Computed values

compound	symmetry	functional	result
Tl4Mg3Mn2S7	#156	r²SCAN	volume 24 A^3/atom
ScAl(BO3)2	#149	r²SCAN	magnetization M 0.0 Bohr magnetons per atom